Simulation summary

- free-standing (111) slab of monoclinic (P21/c) Hf0.5Zr0.5O2 with 5 cation layers, alternating Hf and Zr planes, +3% biaxial strain, clean surfaces: r2SCAN+rVV10 (remark: not checked against measurements; the k-mesh can miss a band edge) ionisation energy (mean of both faces) 7.02 eV, electron affinity (mean of both faces) 2.79 eV, theoretical band gap (counting any surface states) 4.2 eV
- a free-standing (100) film of 6 cation layers cut from polar orthorhombic (Pca21) ZrO2, polar axis c, with 1 H2O taken up on each face per 26 Å² cell: one-shot HSE06 on r2SCAN+rVV10 orbitals and geometries (remark: this method missed its lab check; sensitive to the arrangement of H; the k-mesh can miss a band edge) ionisation energy (from the bulk band edge, mean of both faces) 7.92 eV
- unsupported (100) nanosheet comprising 6 cationic layers of antipolar Pbca-HfO2, hkl for a 10.0 × 5.2 × 5.0 Å cell, ε_biax = +1.5%, bare: one-shot HSE06 on r2SCAN+rVV10 orbitals and geometries (remark: not checked against measurements; it may have no barrier to the lower form; only metastable; the k-mesh can miss a band edge) ionisation energy (mean of both faces) 8.18 eV, electron affinity (mean of both faces) 2.79 eV, theoretical band gap (counting any surface states) 5.4 eV
- a free-standing (11-20) film of 2 cation layers cut from α (corundum, R-3c) Al2O3, indexed on a 4.8 × 4.8 × 13.0 Å cell, bare: r2SCAN+rVV10 (remark: the same calculation in HSE06 missed its lab check; it may have no barrier to the lower form; only metastable; the k-mesh can miss a band edge) ionisation energy (from the bulk band edge, mean of both faces) 8.42 eV
- free-standing (100) film of 2 cation layers cut from body-centred tetragonal (P42/mnm) GaN, indexing cell: 5.5 × 5.5 × 3.2 Å, adsorbates: none: r2SCAN+rVV10 (remark: not checked against measurements; the k-mesh can miss a band edge) ionisation energy (mean of both faces) 5.74 eV, electron affinity (mean of both faces) 3.14 eV, theoretical band gap (counting any surface states) 2.6 eV
- 6-cation-layer rutile (P42/mnm) SnO2(100) slab in vacuum, bare surfaces: r2SCAN+rVV10 (remark: not checked against measurements; the k-mesh can miss a band edge) ionisation energy (mean of both faces) 8.41 eV, electron affinity (mean of both faces) 6.33 eV, theoretical band gap (counting any surface states) 2.1 eV
- free-standing (-111) slab of monoclinic (P21/c) HfO2 with 6 cation layers, 2×1 cell, bare, doped with 1 Si for Hf per 87 Å² cell, dopants in the middle layers: r2SCAN+rVV10 (remark: not checked against measurements; the k-mesh can miss a band edge) ionisation energy (face with the higher vacuum level) 6.86 eV, ionisation energy (face with the lower vacuum level) 6.62 eV, electron affinity (face with the higher vacuum level) 2.85 eV, electron affinity (face with the lower vacuum level) 2.61 eV, theoretical band gap (counting any surface states) 4.0 eV
- free-standing (100) film of 5 cation layers cut from body-centred tetragonal (P42/mnm) AlN, indexing cell: 5.3 × 5.3 × 3.1 Å, adsorbates: none: r2SCAN+rVV10 (remark: not checked against measurements; the k-mesh can miss a band edge) ionisation energy (mean of both faces) 5.84 eV, electron affinity (mean of both faces) 2.14 eV, theoretical band gap (counting any surface states) 3.7 eV
- a free-standing (110) film of 8 cation layers cut from cubic (fluorite, Fm-3m) CeO2, with 2 × (O replaced by NH) on each face per 42 Å² cell: r2SCAN+rVV10 (remark: not checked against measurements; sensitive to the arrangement of H; the k-mesh can miss a band edge) ionisation energy (mean of both faces) 4.51 eV, electron affinity (mean of both faces) 3.30 eV, theoretical band gap (counting any surface states) 1.2 eV
- 10-cation-layer rutile (P42/mnm) TiO2(100) slab in vacuum, bare surfaces: r2SCAN+rVV10 (remark: the same calculation in HSE06 missed its lab check; the k-mesh can miss a band edge) ionisation energy (from the bulk band edge, face with the higher vacuum level) 7.75 eV, ionisation energy (from the bulk band edge, face with the lower vacuum level) 7.72 eV
- a free-standing (101) film of 6 cation layers cut from rutile (P42/mnm) GeO2, 2×1 cell, with 1 NH3 taken up on each face per 46 Å² cell: r2SCAN+rVV10 (remark: not checked against measurements; sensitive to the arrangement of H; the k-mesh can miss a band edge) ionisation energy (mean of both faces) 5.95 eV, electron affinity (mean of both faces) 4.04 eV, theoretical band gap (counting any surface states) 1.9 eV
- a free-standing (101) film of 6 cation layers cut from tetragonal (P42/nmc) HfO2, indexed on a 3.6 × 3.6 × 5.2 Å cell, bare, doped with 2 In for Hf and 1 O vacancy per 45 Å² cell, dopants in the middle layers: one-shot HSE06 on r2SCAN+rVV10 orbitals and geometries (remark: not checked against measurements; the doped film is only metastable; the k-mesh can miss a band edge) ionisation energy (face with the higher vacuum level) 7.90 eV, ionisation energy (face with the lower vacuum level) 7.23 eV, electron affinity (face with the higher vacuum level) 3.17 eV, electron affinity (face with the lower vacuum level) 2.50 eV, theoretical band gap (counting any surface states) 4.7 eV